PBEsol predicts that Ni at the Σ11 (332)[1-10] symmetric tilt grain boundary of fcc Cu (one solute atom per 1.20 nm²) (remark: the same calculation in r2SCAN missed its lab check) has a segregation energy from a substitutional site in bulk Cu (negative if bound) (most stable site) of 0.00 eV.